Computed values

formula, space group, case, method, core-centre distance of the minimum-energy site [Å]
Ir, #225, "Ir-site Au impurity at the 60° dislocation (b = 1/2⟨110⟩), b = 1/2⟨110⟩, ξ ∥ ⟨110⟩, (111) glide plane, defect repeated periodically every 8.1 Å along the line", DFT (PBEsol), 3.7